DFT results

harmonic transition-state theory on r2SCAN+rVV10//rev-vdW-DF2 predicts that the reaction Ti(C6H6)2* → Ti(cyclo[CCHCHCHCHCH])(C6H6)* + H* on Al-terminated γ-TiAl(110) (remark: the same calculation in rev-vdW-DF2 missed its lab check on barriers; the energy of spin polarization is rev-vdW-DF2's; the barrier may be too low, as DFT didn't follow the whole path; the slab's lower magnetic state isn't used) has a log₁₀ of the forward rate constant k$_f$ (s⁻¹) at 200 °C of 5.6, a log₁₀ of the forward rate constant k$_f$ (s⁻¹) at 300 °C of 6.7, a log₁₀ of the forward rate constant k$_f$ (s⁻¹) at 400 °C of 7.5, a log10(k$_{rev}$/s⁻¹) at 300 °C, per site at unit coverages of -4.2 and a reactive sticking coefficient at 300 °C (log10) of -3.8.

ωB97M-V//r2SCAN+rVV10 gives the ligand transfer F* + SiHCl(CH3)2 → Cl* + SiHF(CH3)2, which hands Cl to a top Zr atom (originally bonded to 6 F) on β-phase ZrF$_4$(100) (lateral cell area of 1.54 nm²) (remark: not checked against measurements) a pre-reaction adsorption energy, negative for a bound state of -0.97 eV, a reaction energy at infinite separation of both reactants and products of -0.11 eV, an E(adsorbed products) − E(separated reactants) of -0.98 eV and an energy of the desorbed gaseous product relative to its adsorbed state of 0.88 eV.

PBEsol on r2SCAN geometries predicts that vacancy-assisted Co migration in TaN (tantalum nitride) (space group P-6m2, hexagonal) (on the Ta sublattice, in a pair with one Ta vacancy) (remark: not checked against measurements) has an E$_b$(solute–vacancy), with E$_b$ > 0 for attraction of 0.42 eV.

HSE06 on r2SCAN geometries gives an O atom (bonded to 1 In, 1 Ga and 2 Zn at 1.86 to 2.21 Å) in amorphous 1:1:2 indium-gallium-zinc oxide (melt-quench model no. 6, without defects) (remark: such values missed their lab check; a learned potential made the glass) an oxygen-17 quadrupolar coupling C_Q of 3.62 MHz.